Computed values

Task: estimate the HSE06 on r2SCAN+rVV10 geometries result for cubic zinc-blende AlN with 8.33% of the cations substituted by Mg and 4.17% by Ta (cell and ions relaxed to zero stress, single Al42Mg4Ta2N48 SQS cell) (remark: not checked against measurements).
Answer: highest filled level relative to the wurtzite phase's (aligned at the anions) 0.73 eV and lowest empty level relative to the wurtzite phase's (aligned at the anions) -0.72 eV

Q: What does HSE06 on r2SCAN+rVV10 geometries give for B3-type AlN with Er at 50% cation-site occupancy (cell and ions relaxed to zero stress, single Al24Er24N48 SQS cell) (remark: not checked against measurements; 4f levels left out)?
A: The highest filled level relative to the wurtzite phase's (aligned at the anions) is -0.08 eV and the lowest empty level relative to the wurtzite phase's (aligned at the anions) is -0.20 eV.

Task: estimate the HSE06 on r2SCAN+rVV10 geometries result for B3-type ZnO with Cd at 25% cation-site occupancy (cell and ions relaxed to zero stress, single Zn36Cd12O48 SQS cell) (remark: not checked against measurements).
Answer: highest filled level relative to the wurtzite phase's (aligned at the anions) 0.00 eV and lowest empty level relative to the wurtzite phase's (aligned at the anions) -0.12 eV

Q: What does HSE06 on r2SCAN+rVV10 geometries give for cubic zinc-blende GaN with 8.33% of the cations substituted by Ca and 8.33% by Si (cell and ions relaxed to zero stress, single Ga40Ca4Si4N48 SQS cell) (remark: not checked against measurements)?
A: The highest filled level relative to the wurtzite phase's (aligned at the anions) is 0.13 eV and the lowest empty level relative to the wurtzite phase's (aligned at the anions) is -0.11 eV.

Task: estimate the HSE06 on r2SCAN+rVV10 geometries result for rock salt Ga0.75Sc0.25N with Al on 8.33% of the cation sites (stress-free, one quasi-random Ga32Sc12Al4N48 cell) (remark: not checked against measurements).
Answer: highest filled level relative to the wurtzite phase's (aligned at the anions) 0.56 eV and lowest empty level relative to the wurtzite phase's (aligned at the anions) -0.40 eV

Q: What does HSE06 on r2SCAN+rVV10 geometries give for cubic rocksalt (B1) Al0.67Sc0.33N with magnesium and titanium substituting 2.08% and 2.08% of the cations, respectively (cell and ions relaxed to zero stress, single Al30Sc16TiMgN48 SQS cell) (remark: not checked against measurements)?
A: The highest filled level relative to the wurtzite phase's (aligned at the anions) is 1.08 eV and the lowest empty level relative to the wurtzite phase's (aligned at the anions) is -0.96 eV.

Task: estimate the HSE06 on r2SCAN+rVV10 geometries result for rock salt Al0.67Sc0.33N with Mg on 6.25% of the cation sites and compensating vacancies on 2.08% of the N sites (stress-free, one quasi-random Al29Sc16Mg3N47 cell) (remark: not checked against measurements).
Answer: highest filled level relative to the wurtzite phase's (aligned at the anions) 1.04 eV and lowest empty level relative to the wurtzite phase's (aligned at the anions) 0.31 eV

Q: What does HSE06 on r2SCAN+rVV10 geometries give for zinc blende AlN with Ca on 4.17% of the cation sites and Zr on 4.17% of the cation sites (stress-free, one quasi-random Al44Ca2Zr2N48 cell) (remark: not checked against measurements)?
A: The highest filled level relative to the wurtzite phase's (aligned at the anions) is 0.57 eV and the lowest empty level relative to the wurtzite phase's (aligned at the anions) is -0.97 eV.

Task: estimate the HSE06 on r2SCAN+rVV10 geometries result for Ca/O co-substituted B1-Al0.67Sc0.33N (Ca on 8.33% of cation sites, O on 8.33% of anion sites) (cell and ions relaxed to zero stress, single Al28Sc16Ca4N44O4 SQS cell) (remark: not checked against measurements).
Answer: highest filled level relative to the wurtzite phase's (aligned at the anions) 0.75 eV and lowest empty level relative to the wurtzite phase's (aligned at the anions) -0.90 eV

Task: estimate the HSE06 on r2SCAN+rVV10 geometries result for layered hexagonal (held flat) Al0.75Sc0.25N with In on 8.33% of the cation sites (stress-free, one quasi-random Al32Sc12In4N48 cell) (remark: not checked against measurements).
Answer: highest filled level relative to the wurtzite phase's (aligned at the anions) 1.15 eV and lowest empty level relative to the wurtzite phase's (aligned at the anions) -0.06 eV

Q: What does HSE06 on r2SCAN+rVV10 geometries give for Al0.75Sc0.25N:Ca (rock salt, 18.8 cation% Ca, 6.25% of N sites vacant for charge compensation) (cell and ions relaxed to zero stress, single Al27Sc12Ca9N45 SQS cell) (remark: not checked against measurements)?
A: The highest filled level relative to the wurtzite phase's (aligned at the anions) is 0.14 eV and the lowest empty level relative to the wurtzite phase's (aligned at the anions) is 0.04 eV.

Task: estimate the HSE06 on r2SCAN+rVV10 geometries result for rock salt Al0.83Sc0.17N with O on 12.5% of the anion sites and compensating vacancies on 4.17% of the cation sites (stress-free, one quasi-random Al38Sc8N42O6 cell) (remark: not checked against measurements).
Answer: highest filled level relative to the wurtzite phase's (aligned at the anions) 0.12 eV and lowest empty level relative to the wurtzite phase's (aligned at the anions) -0.61 eV